Simulation summary

## Sc3GeN2 (P6_3/mmc, no. 194), at 1.5 GPa
r2SCAN results
volume change: -0.997 %

## La3Ni2O6 (I4/mmm), at 8 GPa
r2SCAN results
volume change: -4.753 %

## MgCuSTe (P4/mmm, no. 123), at 3 GPa
r2SCAN results
volume change: -3.915 %

## MoCo2Ti (I4/mmm, no. 139), at 10 GPa
r2SCAN results
volume change: -3.947 %

## Pb2SnSiSb4 (I-4, no. 82), at 3 GPa
r2SCAN results
volume change: -4.958 %

## Sn5S2Se2Te (R3m), at 1 GPa
PBEsol results
volume change: -1.724 %

## Zn2SSe (R3m, no. 160), at 4.5 GPa
r2SCAN results
volume change: -5.375 %

## MnAu9Cu2 (P4/mmm), at 15 GPa
r2SCAN results
volume change: -7.697 %

## Ag2Cu2O3 (I4_1/amd, no. 141), at 3 GPa
r2SCAN results
volume change: -2.385 %

## NbPtS2Se2 (Pm), at 4 GPa
r²SCAN+D3(BJ) results
volume change: -8.556 %

## MgCd6ZnS8 (P-42m, no. 111), at 1 GPa
HSE06 results
volume change: -1.575 %

## PbCdSTe (R3m, no. 160), at 1 GPa
HSE06 results
volume change: -1.712 %

## Ba3SrRh2O9 (P-3m1), at 6 GPa
r2SCAN results
volume change: -5.665 %

## NbMoS4 (R3m, no. 160), at 3 GPa
r²SCAN+D3(BJ) results
volume change: -5.092 %

## Ga8TeSe4S3 (P3m1), at 1 GPa
HSE06+D3 results
volume change: -3.967 %

## Ga7N3As4 (R3m, no. 160), at 4 GPa
r2SCAN results
volume change: -3.853 %

## Pt2NiAl3 (P-4m2, no. 115), at 4 GPa
r2SCAN results
volume change: -2.498 %

## CdMgSTe (I-4m2, no. 119), at 2 GPa
r2SCAN results
volume change: -2.932 %

## PF3 (P63), at 4 GPa
rev-vdW-DF2 results
volume change: -25.86 %

## In3Ag2Co2Sb3 (P3m1, no. 156), at 4 GPa
r2SCAN results
volume change: -4.590 %

## Ti5Co3 (P4/mmm, no. 123), at 3 GPa
r2SCAN results
volume change: -2.005 %

## Hf2Mn3Ga (R-3m, no. 166), at 5 GPa
r2SCAN results
volume change: -2.393 %

## Mo3Se4Te2 (P3m1, no. 156), at 2 GPa
HSE06+D3 results
volume change: -4.737 %

## CdSn3O4 (I4mm, no. 107), at 2 GPa
HSE06+D3 results
volume change: -4.435 %